At the r²SCAN with a full core hole level, an O atom (of a hydroxyl; neighbours In at 2.12 Å (which has 6 O), In at 2.14 Å (6 O); H at 0.980 Å; 0.98 Å from the defect) at interstitial H (charge +1; as a hydroxyl; nearest metals Ga at 2.5 Å, Ga at 2.5 Å, In at 2.7 Å, In at 2.7 Å and In at 3.0 Å) in non-crystalline InGaZnO4 formed by cooling at 3 kelvin per picosecond (remark: such values missed their lab check; a learned potential made the glass) shows an O K-edge XAS onset shift vs. the same atom in the defect-free structure of 2.36 eV and an O K-edge NEXAFS centroid shift referenced to the same atom without the defect of 1.30 eV.